DFT results

Within r²SCAN, an O atom (bonded to 1 In, 1 Ga and 1 Zn; 2.99 Å from the defect) at an O vacancy holding one H (charge +1; as H on metal; the missing O was bonded to 2 In and 1 Ga; nearest metals Ga at 1.8 Å, In at 2.0 Å, In at 2.4 Å, Zn at 3.2 Å and Zn at 3.3 Å) in amorphous phase of InGaZnO4 (3 K/ps quench) (remark: such values missed their lab check; a learned potential made the glass) is found to have an electric quadrupole coupling constant C_Q of the O-17 nucleus of 5.92 MHz and an electric-field-gradient (EFG) asymmetry η of 0.52.